DFT results

SnPtSe4 (C2/m, monoclinic) was studied in MS2, where its me* equals 0.35 m_0. Within DFT (r2SCAN), La2AgCu3As4 (P-4m2) is found to have a unit cell dimension a of 4.423 Å and a c of 9.873 Å. Within r2SCAN+SOC, an Au3GaSn(001) slab (P2_1/m, monoclinic) (d_slab = 8.6 Å) is found to have an E_vac − EF of 4.44 eV. The (001) surface of Au2Ag3 (Immm) (7.2 Å film) was studied in DFT (r2SCAN), where its surface energy equals 1.04 J m⁻². Within hybrid DFT (HSE06), D019 Mn3Ge is found to have a density of electronic states g(E) within roughly 0.4 eV on either side of the Fermi level of 0.523 states/eV per atom, a spin polarization near the Fermi level of -49.89 % and a largest local magnetic moment (spin contribution) of 3.993 μ_B. In the lab, it shows an ordered moment of 2.4 μB (D0_19, for Mn, 77 K, composition Mn3.4Ge). A neutral P-on-Fe antisite defect in Nb4FeP (P4/mcc, tetragonal) (24 atoms per supercell) was studied in PBEsol+DMFT, where its maximum long-time d-shell magnetic moment in the paramagnetic phase equals 0.276 μ_B and its max. d-shell μ_inst equals 1.794 μ_B. An As dopant on a S site (site 1 of 4) in CsCrP2S7 (C2, monoclinic) (1/28 substitution) was studied in PBEsol+DMFT, where its maximum long-time d-shell magnetic moment in the paramagnetic phase equals 3.149 μ_B and its max. d-shell μ_inst equals 3.351 μ_B. A neutral K interstitial in CsKSiH6 (F-43m, cubic) (vs. pure elements, 72 atoms/cell) was studied in hybrid DFT (HSE06) (remark: doubtful: it includes the strain energy of another functional's geometry), where its energy of formation equals 1.12 eV. Within r2SCAN+SOC, a neutral Si vacancy (site 2 of 4) in Ge5Si4C (Imm2, orthorhombic) (vs. pure elements, 50 atoms/cell) (remark: doubtful: it includes the strain energy of another functional's geometry) is found to have an energy of formation of 2.73 eV. Within MS1, Mg2Pd2In3 (C2/m, monoclinic) (remark: doubtful: it includes the strain energy of another functional's geometry) is found to have a formation energy of -0.50 eV/atom. Within HISS, SrB2C2 (I4/mcm) is found to have a me* of 0.70 m_0. LaFeIrSi2 (I-4m2, tetragonal) was studied in r2SCAN+rVV10, where its cell volume per atom equals 16.9 Å^3/atom. Within GAM, a Mn dopant on a Si site in Ru2Si (Pnma, orthorhombic) (1/8 substitution) is found to have a density of electronic states g(E) within roughly 0.4 eV on either side of the Fermi level of 0.816 states/eV per atom. A neutral Ag vacancy (site 2 of 2) in Sc3PdAg3O8 (C2/m) (30-atom cell, from the pure elements) was studied in hybrid DFT (HSE06) (remark: doubtful: it includes the strain energy of another functional's geometry), where its energy of formation equals 1.87 eV. A neutral C vacancy (next to 6 Nb) in TiNbGaC (P-3m1, trigonal) (32 atoms per supercell) was studied in DFT (r2SCAN), where its density of electronic states g(E) within roughly 0.4 eV on either side of the Fermi level equals 0.474 states/eV per atom. a Pd3AuBi2Sb6(0001) slab (R-3, rhombohedral) (d_slab = 11.1 Å) was studied in hybrid DFT (HSE06), where its calculated band gap equals 0.00 eV. ScRh2Pt2In3 (Cm, monoclinic) was studied in PBEsol+DMFT, where its maximum long-time d-shell magnetic moment in the paramagnetic phase equals 0.064 μ_B, its max. d-shell μ_inst equals 1.151 μ_B and its quasiparticle mass renormalisation equals 1.055. Within SOGGA, Ni2PdCd4 (I4/mmm, tetragonal) is found to have a density of electronic states g(E) within roughly 0.4 eV on either side of the Fermi level of 0.431 states/eV per atom. an alpha-cristobalite silica(001) slab (P4_12_12, tetragonal) (d_slab = 8.8 Å) was studied in SCAN+rVV10 (remark: doubtful: it includes the strain energy of another functional's geometry), where its surface energy equals 2.23 J m⁻². As measured, SiO2 (amorphous) has a mean surface energy of 0.259 J/m² (296 K, surface in air, HF solution calorimetry). Within rMS-RPBEl, a Ge dopant on a Ga site (site 4 of 4) in ordered GaSe0.25S0.75 (P-6m2, hexagonal) (1/24 substitution) (remark: doubtful) is found to have a net spin magnetisation per cell of 0.250 μ_B and a largest local magnetic moment (spin contribution) of 0.050 μ_B. Within hybrid DFT (HSE06), In3GaSb3As (Pm, monoclinic) is found to have a calculated band gap of 0.26 eV. Mg2Sn3GeO6 (Cm, monoclinic) was studied in DFT (r2SCAN), where its calculated band gap equals 2.08 eV. A neutral Si-on-Ga antisite in Ta5GaSi2 (I4/mcm) (32-atom cell, from the pure elements) was studied in DFT-PBEsol, where its energy of formation equals -0.78 eV. Within r2SCAN+rVV10, a CoMoAs2(10-10) slab (P6_3/mmc, hexagonal) (d_slab = 14.8 Å) (remark: doubtful: it includes the strain energy of another functional's geometry) is found to have a surface energy of 1.97 J m⁻². Sb substituting for Ge (site 2 of 3) in TiGe3O8 (Pmmm) (1 in 9) was studied in DFT-PBEsol, where its energy of substitution equals 1.84 eV. Within DFT (r2SCAN), a NbCuAl(100) slab (I4mm, tetragonal) (d_slab = 8.6 Å) is found to have a mean NN distance of 2.529 Å, a separation of the film's two opposite outermost atomic planes of 7.111 Å and a minimum interatomic distance of 2.444 Å. MgLaIrGe2 (I-4m2) was studied in DFT (r2SCAN), where its formation energy equals -0.73 eV/atom. TiIr2In (I4/mmm, tetragonal) was studied in hybrid DFT (HSE06), where its incompressibility equals 237 GPa. A neutral Se vacancy (site 2 of 3) in a sheet of ZrSnSe4 (vs. pure elements, 36 atoms/cell) was studied in SevenNet-l3i5 (machine-learned potential), where its energy of formation equals 1.49 eV. Within SevenNet-0 (machine-learned potential), Pt2Ag3 (I4/mmm, tetragonal) is found to have a cell volume per atom of 16.9 Å^3/atom. Within DD-PBE0, a Re dopant on a vanadium site (5-fold site) in vanadium pentoxide (P-1, triclinic) (1/8 substitution) is found to have a calculated ε(lowest unoccupied) − ε(highest occupied) of 1.270 eV, a net spin magnetisation per cell of 2 μ_B and a largest local magnetic moment (spin contribution) of 0.875 μ_B. A Ba dopant on a Rb site in Rb2PdCl4F2 (C2/m, monoclinic) (1/8 substitution) was studied in DFT (r2SCAN) (remark: doubtful: the moment doesn't fit the electron count, so bands are partly filled on this k-mesh), where its net spin magnetisation per cell equals 0.556 μ_B and its largest local magnetic moment (spin contribution) equals 0.083 μ_B.